With EAM (force field), we obtain for W$_{4}$Mo$_{3}$ (No. 12) (uniaxial strain ε = +0.75% along [001]) a mean atomic volume of 15.9 Å^3/atom. Calculations on Sc$_{2}$Ti$_{2}$O$_{7}$ (No. 12) ((010) in-plane biaxial strain of +1.5%) with DFT-PBEsol yield a mean atomic volume of 13.1 Å^3/atom. With DFT-r2SCAN, we obtain for CuBiTe$_{2}$ (No. 166) (under 6 GPa pressure) a mean atomic volume of 24.7 Å^3/atom. With DFT-PBEsol, we obtain for Na$_{5}$F$_{3}$Cl$_{2}$ (No. 166) (under 3 GPa pressure) a mean atomic volume of 14.9 Å^3/atom. Calculations on NiTeSe (P3m1) (+1% uniaxial strain along [0001]) with DFT-PBE yield a mean atomic volume of 21.4 Å^3/atom. Calculations on ordered VSe$_{0.5}$Te$_{1.5}$ (No. 156) with rev-vdW-DF2 yield a mean atomic volume of 23.9 Å^3/atom. With MACE-MPA-0+D3(BJ) (machine-learned potential), we obtain for ordered Hg$_{0.375}$Zn$_{0.625}$O (No. 6) a mean atomic volume of 14.1 Å^3/atom. With DFT-r2SCAN, we obtain for PbBeS$_{2}$ (No. 140) a mean atomic volume of 19.3 Å^3/atom.